## rhombohedral ZnBiAsO [R-3m]
mBEEF results
remark: doubtful: it includes the strain energy of another functional's geometry
formation energy from the elements: -0.53 eV per atom